Simulation summary

* In-Ga-O in the amorphous phase (In:Ga at. ratio 1:2), Ga atom (bonded to 5 O; 3.58 Å from the defect) at interstitial H (charge -1; as H on metal; nearest metals Ga at 1.7 Å, Ga at 1.9 Å, In at 3.3 Å, Ga at 3.4 Å and Ga at 3.4 Å): DFT-r2SCAN (remark: such values missed their lab check; a learned potential made the glass; usually not the lowest form at this charge) C_Q(⁷¹Ga) 19.5 MHz, quadrupole asymmetry parameter η 0.57
* InGaZnO4 (amorphous, quench rate = 3 K/ps), Ga atom (bonded to 4 O; 3.53 Å from the defect) at an O vacancy holding one H (charge -1; as H on metal; the missing O was bonded to 2 In and 2 Zn; nearest metals In at 1.7 Å, Zn at 1.9 Å, In at 2.1 Å, Zn at 2.4 Å and Ga at 3.4 Å): DFT-r2SCAN (remark: such values missed their lab check; a learned potential made the glass; it may ionize in a larger cell; metals trap two of the electrons, and in HSE06 such forms are almost never as stable as charge +1; the sign means little, as η is near 1) C_Q(⁷¹Ga) -30.3 MHz, quadrupole asymmetry parameter η 0.96
* Ga-Zn-O in the amorphous phase (Ga:Zn at. ratio 2:1), Ga atom (bonded to 4 O; 2.37 Å from the defect) at an O vacancy holding two H (charge +2; as one H on metal and a hydroxyl; the missing O was bonded to 2 Ga and 2 Zn; nearest metals Ga at 1.9 Å, Zn at 1.9 Å, Ga at 2.4 Å, Zn at 2.5 Å and Zn at 3.3 Å): HSE06 on r2SCAN geometries (remark: such values missed their lab check; a learned potential made the glass) C_Q(⁷¹Ga) 19.5 MHz
* In-Ga-O in the amorphous phase (In:Ga at. ratio 1:5), Ga atom (bonded to 5 O; 2.87 Å from the defect) at interstitial H (charge -1; as a hydroxyl; nearest metals Ga at 2.4 Å, In at 2.6 Å, Ga at 2.7 Å, Ga at 2.9 Å and Ga at 2.9 Å): LAK on r2SCAN geometries (remark: such values missed their lab check; a learned potential made the glass; metals trap two of the electrons, and in HSE06 such forms are almost never as stable as charge +1) C_Q(⁷¹Ga) 13.6 MHz
* Ga-Zn-O in the amorphous phase (Ga:Zn at. ratio 5:1), Ga atom (bonded to 6 O; 3.61 Å from the defect) at an O vacancy holding two H (charge +2; as one H on metal and a hydroxyl; the missing O was bonded to 3 Ga; nearest metals Ga at 1.8 Å, Ga at 1.8 Å, Ga at 2.5 Å, Ga at 3.3 Å and Ga at 3.4 Å): HSE06 on r2SCAN geometries (remark: such values missed their lab check; a learned potential made the glass) C_Q(⁷¹Ga) 27.9 MHz
* Ga-Zn-O in the amorphous phase (Ga:Zn at. ratio 1:1), Ga atom (bonded to 4 O; 3.09 Å from the defect) at an O vacancy (charge 0; the missing O was bonded to 1 Ga and 2 Zn; nearest metals Zn at 1.4 Å, Ga at 1.7 Å, Zn at 1.9 Å, Ga at 3.1 Å and Ga at 3.4 Å): HSE06 on r2SCAN geometries (remark: such values missed their lab check; a learned potential made the glass) C_Q(⁷¹Ga) 11.4 MHz
* amorphous In-Ga-Zn oxide (In:Ga:Zn = 3:2:1), Ga atom (bonded to 4 O at 1.83 to 1.88 Å) (the lower in coupling of 2 such), defect-free, quenched sample 3: HSE06 on r2SCAN geometries (remark: such values missed their lab check; a learned potential made the glass) C_Q(⁷¹Ga) 16.1 MHz
* In-Ga-O in the amorphous phase (In:Ga at. ratio 1:1), Ga atom (bonded to 5 O; 3.83 Å from the defect) at an O vacancy (charge 0; the missing O was bonded to 2 In and 2 Ga; nearest metals In at 2.0 Å, Ga at 2.0 Å, Ga at 2.4 Å, In at 2.9 Å and In at 3.4 Å): LAK on r2SCAN geometries (remark: such values missed their lab check; a learned potential made the glass) C_Q(⁷¹Ga) 10.7 MHz
* amorphous In-Ga-Zn-O (In:Ga:Zn = 2:3:1), Ga atom (bonded to 4 O at 1.84 to 1.90 Å), defect-free quenched configuration #4: DFT-r2SCAN (remark: such values missed their lab check; a learned potential made the glass) C_Q(⁷¹Ga) 12.3 MHz, quadrupole asymmetry parameter η 0.35
* am-Ga2O3, Ga atom (bonded to 5 O; 3.83 Å from the defect) at an O vacancy (charge 0; the missing O was bonded to 3 Ga; nearest metals Ga at 1.4 Å, Ga at 1.8 Å, Ga at 2.2 Å, Ga at 2.8 Å and Ga at 3.0 Å): HSE06 on r2SCAN geometries (remark: such values missed their lab check; a learned potential made the glass; the sign means little, as η is near 1) C_Q(⁷¹Ga) 23.1 MHz
* In-Ga-O in the amorphous phase (In:Ga at. ratio 2:1), Ga atom (bonded to 6 O; 2.40 Å from the defect) at interstitial H (charge +1; as a hydroxyl; nearest metals Ga at 2.4 Å, Ga at 2.4 Å, Ga at 2.4 Å, In at 2.8 Å and In at 2.9 Å): LAK on r2SCAN geometries (remark: such values missed their lab check; a learned potential made the glass) C_Q(⁷¹Ga) 11.7 MHz
* In-Ga-O in the amorphous phase (In:Ga at. ratio 3:1), Ga atom (bonded to 4 O; 3.98 Å from the defect) at an O vacancy holding one H (charge +1; as H on metal; the missing O was bonded to 4 In; nearest metals In at 2.0 Å, In at 2.2 Å, In at 2.4 Å, In at 2.6 Å and In at 3.3 Å): DFT-r2SCAN (remark: such values missed their lab check; a learned potential made the glass; the sign means little, as η is near 1) C_Q(⁷¹Ga) -11.9 MHz, quadrupole asymmetry parameter η 0.95